DFT results

Compound  Symmetry  System  Theory  Remark  Result  observed
TiRhCuGa  F-43m  biaxially strained by -1.2% in the (111) plane  PET-OMat-S (machine-learned potential)  without LO-TO splitting  highest phonon wavenumber at q = 0 (without LO–TO splitting) 236 1/cm  -
LaYO2BrI  Imm2  -  SevenNet-l3i5+D3(BJ) (machine-learned potential)  -  atomic volume 23.1 Å³ per atom  -
α-manganese(II) selenide  -  -  DFT-HSE06  not the ground state  computed band gap 1.06 eV  band gap = 2.5 eV (NaCl type)
Sc3HfSn2C2  P3m1  -  DFT-r2SCAN  -  ρab (phonon-limited, 300 K) 16.40 μΩ·cm; phonon-induced electrical resistivity in the c direction at room temperature 368.4 μΩ·cm; λe-ph 0.334; electron mean free path at room temperature 8.332 nm  -